Crystal; Functional; Step-foot site energy referenced to the terrace [eV]
Co/Co(0001), single adatom at an A-type step; RPBE; -0.675